{"compound": "γ-VH₂", "system": "Mo-for-vanadium substitution, 1 in every 16 substituted", "method": "r2SCAN", "lattice parameter a [Å]": 4.203, "doped-site bond distance d_avg, averaged over the 8 nearest neighbours [Å]": 1.871, "relative change in mean atomic volume [%]": 1.087}
{"compound": "Ru2CoCu4Al", "space_group": "R3m", "system": "Zn substituting for Al, 1 in 4", "method": "r2SCAN", "lattice parameter a [Å]": 4.121, "unit-cell parameter c [Å]": 20.19, "doped-site bond distance d_avg, averaged over the 14 nearest neighbours [Å]": 2.706, "relative change in mean atomic volume [%]": -0.085}